Computed values

LAK on r2SCAN geometries gives a Ga atom (neighbours O at 1.90, 1.92 and 1.92 Å; nearest metal Ga at 3.11 Å; 1.74 Å from the defect) with the most spin in its sphere at an O vacancy (charge +1; the missing O was bonded to 3 Ga; nearest metals Ga at 1.7 Å, Ga at 2.7 Å, Ga at 2.7 Å, Ga at 3.2 Å and Ga at 3.3 Å) in a-InGaO (In:Ga = 1:5) (remark: a learned potential made the glass; this form is never the stable one in HSE06) a s-like net spin within the atom's PAW radius of 0.206 electrons, an atomic p spin population (PAW sphere) of 0.113 electrons and an atomic d spin population ρd within the PAW radius of 0.000 electrons.